{"compound": "BeAl2Te4", "space_group": "I-4", "method": "DFT-PBEsol", "remark": "doubtful", "electron band mass [m_e]": 1.43}
{"compound": "Mo2VTiO6", "space_group": "R3", "method": "GAM", "total magnetic moment per atom [μB per atom]": 0.41}
{"compound": "Al4CuMg", "space_group": "C2/m", "method": "hybrid DFT (HSE06)", "remark": "without LO-TO splitting", "top zone-centre optical mode [cm^-1]": 344}
{"compound": "barium yttrium oxide", "space_group": "Fd-3m", "method": "revM11", "computed minimum direct band gap [eV]": 10.34}
{"compound": "Hg4MgS4Se", "space_group": "R3m", "system": "+1.6% biaxial strain in the (0001) plane", "method": "CHGNet 0.3.0 (machine-learned potential)", "V/N [Å3/atom]": 27.3}
{"compound": "AgCu2RbTeSe", "space_group": "Cm", "method": "DFT (LDA)", "bulk modulus [GPa]": 21}
{"compound": "CsHHfF6", "space_group": "P1", "method": "HSE12", "V/N [Å3/atom]": 20.2}
{"compound": "GaAl3Ag4Sc4", "space_group": "Imm2", "method": "DFT-PBEsol", "enthalpy of formation [eV/atom]": -0.43}